Computed values

crystal & symmetry & system & method & near-Fermi-level density of states (DOS, window half-width ≈ 0.4 eV) [states/eV per atom] \\
\hline
LaB$_{6}$ & Pm$\bar{3}$m & neutral $\mathrm{V_{La}}$, simulation box of 28 atoms & DFT-PBEsol & 0.062 \\